orthorhombic Cu1 F6 Sr2 in Cmce, lithium-for-copper substitution (Li_Cu), 1/4 substitution by GGA-PBEsol -> largest spin moment on one atom 0.520 μB
CsNiBr3 in P63/mmc, (11-20) surface, 14.8 Å film by GGA-PBEsol -> largest spin moment on one atom 1.372 μB
trigonal Cd1 Co2 F6 in P-31m, (10-11) surface, 13.2 Å thick film by HISS -> largest spin moment on one atom 2.749 μB
tetragonal Cu5 Mg1 O8 in I-4m2 by r²SCAN (remark: not the ground state) -> largest spin moment on one atom 0.983 μB